When RhTa₃S₆ (space group P6₃22) is calculated with r²SCAN, the mean interband ε2 from 800 to 2500 nm is 16.
When AuAsTe (space group P1̄) is calculated with r²SCAN+rVV10, the resistivity times mean free path along worst axis is 79.7 ×10⁻¹⁶ Ω m².
When MgPd2Al2 (space group P4/mbm) is calculated with r²SCAN, the field gradient Vzz (Mg) is 0.50 ×10²¹ V/m², the field gradient's asymmetry (Mg) is 0.00, the quadrupole coupling size (Mg) is 2.38 MHz, the highest NQR line (Mg) is 0.715 MHz, the field gradient Vzz (Pd) is -8.31 ×10²¹ V/m² and the field gradient's asymmetry (Pd) is 0.05.
We ran r²SCAN on Ti4IrGa (space group C2/m) and found that its states at Fermi level with spin-orbit coupling is 0.65 per eV per atom.